W(110) (clean surface), reaction Hacac → C5H7O2* + H* (by C-H scission; Hacac = acetylacetone (enol)), 1.13 nm² cell | r²SCAN+rVV10 | C–H separation at the saddle point for the bond that breaks: 1.46 Å | lower bound for the imaginary normal-mode frequency of the first-order saddle point: 953 1/cm | ZPE correction to ETS (reference: separated reactants): -0.18 eV